DFT-PBEsol predicts that In4MgAs4Se (R3m) has a lowest optical phonon at the zone centre (negative if imaginary) of 27.54 cm⁻¹.

SevenNet-l3i5 (machine-learned potential) gives Cs5HBr2F2 (C2/m) a volume of 39.5 Å³/atom.

DFT-r2SCAN predicts that CoIr2NiSi2 (I-4) has a density of 11.43 g/cm³, a mean distance to the nearest neighbour of 2.335 Å, a lattice constant a of 5.454 Å, a lattice constant c of 10.91 Å, a mean distance from Ir to its 4 nearest neighbours of 2.378 Å and a mean distance from Co to its 4 nearest neighbours of 2.340 Å.

DD-r2SCANH predicts that PdO2 (palladium dioxide) (P-3m1) has a calculated smallest direct gap of 2.372 eV.

MS1 predicts that YIn2Si2 (I4/mmm) has a formation energy of 0.02 eV/atom.

DFT-PBEsol gives LuYCsF7 (Amm2) (in the unit cell of CsLuScF7) a mean electronic relative permittivity of 2.429 and a long-wavelength refractive index (mean over directions) of 1.559.

DFT-PBEsol predicts that V2GeC (P63/mmc) has a volume of 11.5 Å³/atom.

HLE17 predicts that Al2MgSeSTe2 (P1) has a calculated smallest direct gap of 2.767 eV.